Calculated properties

rVV10 gives monoclinic CH7N7O4 (space group Pc) (remark: doubtful) a reciprocal of the direction-averaged inverse hole effective mass of 4.511 m0.
r2SCAN+D3(BJ) predicts that α-Bi2SeO5 ((010) biaxial strain, ε = +3%) has a strain energy of 7.789 meV/atom and an average in-plane stress (tensile positive) of 2.470 GPa.
MACE-MPA-0 (machine-learned potential) predicts that cubic Mo4NiGaS8 (space group F-43m) has a V/N of 17.3 Å³/atom.
hybrid DFT (HSE06) predicts that MgCd3ZnS3Se2 (space group P1) (P1 order with 47% unlike pairs) has a V/N of 25.0 Å³/atom.
vdW-DF-cx gives hexagonal CrMo3C2N2 (space group P-6m2) a DOS near EF (about ±0.2 eV) of 0.376 states/eV per atom.
hybrid DFT (HSE06) predicts that tetragonal Ca5Cd4Sn (space group P4/mmm) has a formation enthalpy of -0.39 eV/atom.
RPA@r2SCAN gives Hf2Se (space group P63/mmc) a formation enthalpy of -0.92 eV/atom.
DFT (PBEsol) gives tetragonal VMn4Mo5 (space group P4/mmm) a formation enthalpy of 0.07 eV/atom.
rev-vdW-DF2 predicts that GeC (space group P3m1) (-2% biaxial strain in the (0001) plane) has a V/N of 12.4 Å³/atom.
PBEsol+SOC gives orthorhombic CuMoO4 (space group Cmcm) (uniaxial strain ∥ [100]: +2.4%) a highest spin magnetic moment among all atomic sites of 0.607 Bohr magnetons and a maximum magnitude of the site-projected orbital moment of 0.127 Bohr magnetons.
hybrid DFT (HSE06) gives Ba2UCrO6 (space group P4/mmm) (P4/mmm order with 67% unlike pairs) a highest spin magnetic moment among all atomic sites of 2.825 Bohr magnetons.
DFT (PBEsol) gives 3R β-CuCNS ((10-10) biaxial strain, ε = -3%) a strain energy of 14.41 meV/atom and an average in-plane stress (tensile positive) of -4.392 GPa.
DFT (PBEsol) predicts that orthorhombic Os4Si3Ge3 (space group C222) has a computed minimum direct band gap of 0.732 eV.
DFT (PBEsol) gives rhombohedral Sc3Y2Ga2N7 (space group R3m) (+2.4% (0001) biaxial strain, out-of-plane dimension fixed) a CBM effective mass of 0.37 m0.
r2SCAN+SOC gives orthorhombic RhSn2 (space group Cmce) (uniaxial strain ∥ [100]: -2%) a computed band gap of 0.00 eV. In experiments on unstrained RhSn2 (C16, I4/mcm), the band gap is 0 eV (a metal, no gap).
rev-vdW-DF2 predicts that monoclinic WPtS2Se2 (space group Cm) has a computed band gap of 0.00 eV.